amorphous SiO2 with 4.1 OH per nm², reaction O-H* + O-BF2* → (O)2BF* + HF (later ligand exchange; following O-H* + BF3 → O-BF2* + HF; the grafted B is bonded to one O and one OH of the surface), 1.45 nm² cell | HSE06-D3(BJ)//r2SCAN+rVV10 (remark: r2SCAN+rVV10 missed its lab check on barriers; one patch of a glass that a learned potential made) | energy barrier 1.10 eV | activation barrier for the reverse reaction, starting from the adsorbed products 0.60 eV